Calculated properties

formula & system & method & remark & initial-state contribution to the fluorine 1s chemical shift from fluorine bonded to sulfur in SF6 vapour [eV] \\
\hline
pristine (0001) facet of hexagonal-phase La2O3 & F atom (bonded to 2 La of the surface) of reacted SF6 (split into F4S (on La) and 2 × F (on La)), surface coverage 0.83 nm⁻² & r2SCAN ΔSCF on r2SCAN+rVV10 geometries & not checked against measurements; other products may be lower & -3.59 \\